Simulation summary

With mBJ, we obtain for In2Te2S [Imm2] a calculated offset of the smallest direct gap above E_g from the modified Becke–Johnson (mBJ) potential of 0.00 eV. Calculations on Ba₃Bi₂O₈ [R-3m] with mBJ yield a calculated offset of the smallest direct gap above E_g from the modified Becke–Johnson (mBJ) potential of 0.00 eV.